| crystal | case | functional | remark | calculated first moment of the minority-spin Si p-derived in-gap band, measured from the VBM [eV] | calculated minimum energy of the minority-spin Si p impurity band in the band gap, measured from the valence-band edge [eV] | calculated minority-spin Si p gap-level top, E − E_VBM [eV] | filling of the minority-spin silicon p level in the gap [%] | Si character of the minority-spin Si p level in the band gap [%] |
|---|---|---|---|---|---|---|---|---|
| AlP (F-43m) with Si on 3.12% of the P sites (7.6×10²⁰ cm⁻³) | periodic array of neutral dopants, at the undoped r2SCAN lattice, site symmetry -43m, no spin-orbit coupling | TASK on r2SCAN geometries | not checked against measurements; another form is close in energy, and other methods may prefer it; its carriers are neither clearly free nor bound; the valence band edge is ill-defined | 0.14 | 0.00 | 0.34 | 91 | 27 |